Crystal & Space group & Method & Distance between the nearest iron and oxygen atoms [Å] & Distance between the nearest bismuth and oxygen atoms [Å] \\
\hline
BiFeO3 & Pm & r2SCAN+U & 1.85 & 2.18 \\